First-principles data

Nb2NiAs (space group P21/m); r2SCAN; ΔEf -0.5 eV per atom
TcCr8 (space group R-3); r2SCAN; ΔEf 0.0 eV per atom
InNb2B (space group P63/mmc); r2SCAN; ΔEf -0.5 eV per atom
Ga7Au3Ho (space group R-3c); r2SCAN+rVV10; ΔEf -0.4 eV per atom
NiCoSi (space group Pnma); r2SCAN; ΔEf -0.4 eV per atom
ZrMo2O8 (space group C2/m); r2SCAN+rVV10; ΔEf -2.6 eV per atom
Ag4Fe5 (space group I4/mmm); r2SCAN; ΔEf 0.3 eV per atom
FeSrSbO5 (space group C2/c); r2SCAN; ΔEf -2.1 eV per atom
Al3RhLi (space group Cmcm); r2SCAN+rVV10; ΔEf -0.6 eV per atom
AgLaCaF6 (space group P-6); r2SCAN; ΔEf -3.7 eV per atom
ordered Hf1.5Zr0.5N (space group C2/m); r2SCAN; ΔEf -1.4 eV per atom
NiCo5 (space group P-62m); r2SCAN; ΔEf 0.0 eV per atom